[r2SCAN+rVV10 shifted to the HSE06 gap] AlAgBrCl3 [P1]: direct-transition absorption onset at α = 1 × 10⁴ cm⁻¹ = 5.16 eV, theoretical absorption onset energy minus bandgap = 0.29 eV, direct-transition absorption onset at α = 10 × 10⁴ cm⁻¹ = 6.21 eV, α_dir(589 nm) = 0.00 per μm, theoretical maximum power conversion efficiency of a 0.5 μm thick solar cell from direct absorption = 0.0 %
[r2SCAN+rVV10 shifted to the HSE06 gap] C11H17N3O3 [Pc]: direct-transition absorption onset at α = 1 × 10⁴ cm⁻¹ = 4.42 eV, theoretical absorption onset energy minus bandgap = 0.20 eV, direct-transition absorption onset at α = 10 × 10⁴ cm⁻¹ = 4.42 eV, α_dir(589 nm) = 0.00 per μm, theoretical maximum power conversion efficiency of a 0.5 μm thick solar cell from direct absorption = 0.0 %
[r2SCAN shifted to the HSE06 gap] Ra3In2UO9 [P-3m1]: direct-transition absorption onset at α = 1 × 10⁴ cm⁻¹ = 3.89 eV, theoretical absorption onset energy minus bandgap = 0.77 eV, direct-transition absorption onset at α = 10 × 10⁴ cm⁻¹ = 4.65 eV, α_dir(589 nm) = 0.00 per μm, theoretical maximum power conversion efficiency of a 0.5 μm thick solar cell from direct absorption = 1.0 %
[r2SCAN shifted to the HSE06 gap] BaCN2 [Pnma]: direct-transition absorption onset at α = 1 × 10⁴ cm⁻¹ = 5.29 eV, theoretical absorption onset energy minus bandgap = 0.86 eV, direct-transition absorption onset at α = 10 × 10⁴ cm⁻¹ = 5.44 eV, α_dir(589 nm) = 0.00 per μm, theoretical maximum power conversion efficiency of a 0.5 μm thick solar cell from direct absorption = 0.0 %